First-principles data

## CaLa2IrO6 in No. 11
r²SCAN results
formation enthalpy: -2.77 eV atom⁻¹

## FePO4 (iron(III) phosphate) in No. 141, (310) face
r2SCAN+U results
surface energy per unit area: 0.73 J/m2

## Ca4O3 in No. 25
r²SCAN results
cell volume per atom: 17.5 Å³ per atom

## Cu2NiWO5 in No. 2
r2SCAN+U results
cell volume per atom: 13.3 Å³ per atom